First-principles data

W_6 cluster on α-cristobalite SiO2(101) (2.4 OSiMe3/nm², 2.4 OH/nm²), most stable structure located, not reacted with the substrate by HSE06+D3(BJ)//r²SCAN+rVV10 (remark: the same calculation in r2SCAN+rVV10 missed its lab check; may include a change of the surface itself; an atom lies within the surface; rests on an intact structure that is metastable against reacting with the surface) → energy released per atom on forming the adsorbed cluster from free gas-phase atoms (positive if exothermic) 4.47 eV, energy to split into supported clusters of 4 and 2 atoms 6.98 eV
Sn_6 cluster on a 1T-PtSe2 monolayer, most stable structure located, not reacted with the substrate by DFT-PBEsol (remark: the same calculation in r2SCAN+rVV10 missed its lab check; the program warned about an electronic state) → energy released per atom on forming the adsorbed cluster from free gas-phase atoms (positive if exothermic) 3.03 eV
Nb cluster with 3 atoms on Ta(110), most stable structure located, not reacted with the substrate by DFT-PBEsol (remark: the same calculation in r2SCAN+rVV10 missed its lab check; the program warned about an electronic state) → energy released per atom on forming the adsorbed cluster from free gas-phase atoms (positive if exothermic) 7.07 eV
a 6-atom Nb cluster on monolayer MoTe2, lowest form found, unreacted with the surface by HSE06+D3(BJ)//r²SCAN+rVV10 (remark: the same calculation in r2SCAN+rVV10 missed its lab check) → energy released per atom on forming the adsorbed cluster from free gas-phase atoms (positive if exothermic) 4.46 eV
Sb_6/4H-SiC(0001) with each topmost Si atom capped by one H, most stable structure located, not reacted with the substrate by DFT-PBEsol (remark: the same calculation in r2SCAN+rVV10 missed its lab check) → energy released per atom on forming the adsorbed cluster from free gas-phase atoms (positive if exothermic) 2.61 eV, energy to split into supported clusters of 4 and 2 atoms 1.49 eV, energy to split into supported clusters of 3 and 3 atoms 3.15 eV
a 2-atom Nb cluster on hydroxylated α-Al2O3(0001), with 15.3 bridging OH per nm², lowest form found, unreacted with the surface by DFT-PBEsol (remark: the same calculation in r2SCAN+rVV10 missed its lab check; may include a change of the surface itself; rests on an intact structure that is metastable against reacting with the surface; the program warned about an electronic state) → energy released per atom on forming the adsorbed cluster from free gas-phase atoms (positive if exothermic) 3.58 eV
clean MgO(100) surface with an adsorbed Nb_3 cluster, most stable structure located, not reacted with the substrate by DFT-PBEsol (remark: the same calculation in r2SCAN+rVV10 missed its lab check; the program warned about an electronic state) → energy released per atom on forming the adsorbed cluster from free gas-phase atoms (positive if exothermic) 4.34 eV
6-atom iridium nucleus on the clean monoclinic ZrO2(-111) surface, most stable structure located, not reacted with the substrate by HSE06+D3(BJ)//r²SCAN+rVV10 (remark: the same calculation in r2SCAN+rVV10 missed its lab check; the program warned about an electronic state) → energy released per atom on forming the adsorbed cluster from free gas-phase atoms (positive if exothermic) 4.75 eV